crystal, theory, remark, result
Sr2B2O5 (100)/CuInS2 (101), r²SCAN+rVV10 with HSE06 band edges, -, valence band offset ΔE_v (positive if lower in CuInS2) -2.08 eV; conduction band offset ΔE_c (positive if lower in CuInS2) 2.90 eV
F-43m ScPdSb(110) on C2/m HgCdO2(100), r²SCAN+rVV10 with HSE06 band edges, -, valence band offset ΔE_v (positive if lower in HgCdO2) 1.83 eV; conduction band offset ΔE_c (positive if lower in HgCdO2) 0.383 eV
trigonal SiO2 (10-10)/Sr3BiN (110), r²SCAN+rVV10 with HSE06 band edges, -, valence band offset ΔE_v (positive if lower in Sr3BiN) -4.83 eV; conduction band offset ΔE_c (positive if lower in Sr3BiN) 2.31 eV
Cu2CdSiS4 (110)/ZnO (10-10), r²SCAN+rVV10 with HSE06 band edges, -, valence band offset ΔE_v (positive if lower in ZnO) 1.04 eV; conduction band offset ΔE_c (positive if lower in ZnO) 0.877 eV
P-4m2 HgCdTe2(100) [zincblende (110)] on P-43m Cu3NbSe4(110), r²SCAN+rVV10 with HSE06 band edges, -, valence band offset ΔE_v (positive if lower in Cu3NbSe4) 0.295 eV; conduction band offset ΔE_c (positive if lower in Cu3NbSe4) -1.42 eV
GaAs (110)/AlGa3N4 (010) [wurtzite (11-20)], r²SCAN+rVV10 with HSE06 band edges, -, valence band offset ΔE_v (positive if lower in AlGa3N4) 1.53 eV; conduction band offset ΔE_c (positive if lower in AlGa3N4) -0.895 eV
RbHoO2 (10-14)/TiO2 (101) [I4_1/amd], r²SCAN+rVV10 with HSE06 band edges, 4f levels left out, valence band offset ΔE_v (positive if lower in TiO2) 1.57 eV; conduction band offset ΔE_c (positive if lower in TiO2) 3.04 eV
BiOI (001)/Cs2O (10-14), r²SCAN+rVV10 with HSE06 band edges, -, valence band offset ΔE_v (positive if lower in Cs2O) -1.74 eV; conduction band offset ΔE_c (positive if lower in Cs2O) -2.00 eV
Bi2Se3 (0001)/Sc2Si2O7 (010), r²SCAN+rVV10 with HSE06 band edges, -, valence band offset ΔE_v (positive if lower in Sc2Si2O7) 1.38 eV; conduction band offset ΔE_c (positive if lower in Sc2Si2O7) -4.79 eV
Cu3VS4 (110)/TeO3 (01-12), r²SCAN+rVV10 with HSE06 band edges, -, valence band offset ΔE_v (positive if lower in TeO3) 2.15 eV; conduction band offset ΔE_c (positive if lower in TeO3) 1.00 eV
I4/mmm SnF4(001) on P-4m2 Si3Ge(110) [diamond structure (100)], r²SCAN+rVV10 with HSE06 band edges, -, valence band offset ΔE_v (positive if lower in Si3Ge) -4.99 eV; conduction band offset ΔE_c (positive if lower in Si3Ge) -0.277 eV
"P21/m TiS3(001) on Pna21 CdP2(010), fit 2", r²SCAN+rVV10 with HSE06 band edges, -, valence band offset ΔE_v (positive if lower in CdP2) -0.558 eV; conduction band offset ΔE_c (positive if lower in CdP2) -1.59 eV
rhombohedral BaTiO3 (11-20)/trigonal Si3N4 (10-10), r²SCAN+rVV10 with HSE06 band edges, -, valence band offset ΔE_v (positive if lower in Si3N4) -2.00 eV; conduction band offset ΔE_c (positive if lower in Si3N4) -4.48 eV
SrO (100)/KMgF3 (100), r²SCAN+rVV10 with HSE06 band edges, -, valence band offset ΔE_v (positive if lower in KMgF3) 3.75 eV; conduction band offset ΔE_c (positive if lower in KMgF3) -1.27 eV
P42/mnm TiO2(110) on Ibam Ba2ZnBi2(110), r²SCAN+rVV10 with HSE06 band edges, -, valence band offset ΔE_v (positive if lower in Ba2ZnBi2) -3.52 eV; conduction band offset ΔE_c (positive if lower in Ba2ZnBi2) -0.180 eV
RbI (110)/Y2O3 (110), r²SCAN+rVV10 with HSE06 band edges, -, valence band offset ΔE_v (positive if lower in Y2O3) 0.193 eV; conduction band offset ΔE_c (positive if lower in Y2O3) -0.880 eV
Pbam Ca2SnO4(010) on Fd-3m CoAl2O4(111), r²SCAN+rVV10 with HSE06 band edges, -, valence band offset ΔE_v (positive if lower in CoAl2O4) -0.345 eV; conduction band offset ΔE_c (positive if lower in CoAl2O4) -0.958 eV
MgAs4 (100)/AgAlS2 (110), r²SCAN+rVV10 with HSE06 band edges, -, valence band offset ΔE_v (positive if lower in AgAlS2) 1.59 eV; conduction band offset ΔE_c (positive if lower in AgAlS2) -0.200 eV
PbZrO3 (100)/IrP3 (110), r²SCAN+rVV10 with HSE06 band edges, -, valence band offset ΔE_v (positive if lower in IrP3) -2.16 eV; conduction band offset ΔE_c (positive if lower in IrP3) 0.679 eV
R-3 CaSnF6(01-12) on Pca21 HfO2(210), r²SCAN+rVV10 with HSE06 band edges, -, valence band offset ΔE_v (positive if lower in HfO2) -3.34 eV; conduction band offset ΔE_c (positive if lower in HfO2) -1.41 eV
Ba2TiO4 (10-1)/La2Zr2O7 (110), r²SCAN+rVV10 with HSE06 band edges, -, valence band offset ΔE_v (positive if lower in La2Zr2O7) -0.251 eV; conduction band offset ΔE_c (positive if lower in La2Zr2O7) -0.0328 eV
"AlP (110)/CaF2 (110), fit 4", r²SCAN+rVV10 with HSE06 band edges, -, valence band offset ΔE_v (positive if lower in CaF2) 4.93 eV; conduction band offset ΔE_c (positive if lower in CaF2) -2.30 eV
InGaAs2 (112) [zincblende (110)]/Cs2P3 (100), r²SCAN+rVV10 with HSE06 band edges, -, valence band offset ΔE_v (positive if lower in Cs2P3) -0.00334 eV; conduction band offset ΔE_c (positive if lower in Cs2P3) -0.833 eV
P-4m2 AlGaAs2(001) [zincblende (100)] on F-43m ZnS(110), r²SCAN+rVV10 with HSE06 band edges, -, valence band offset ΔE_v (positive if lower in ZnS) 1.26 eV; conduction band offset ΔE_c (positive if lower in ZnS) -0.395 eV